Calculations on monoclinic O₁₁P₄Sn [P2₁/c] with r²SCAN yield a number of electrons in occupied 2p states per O atom of 4.8 and a DOS-weighted average of E − E_VBM over occupied O 2p states of -4.23 eV.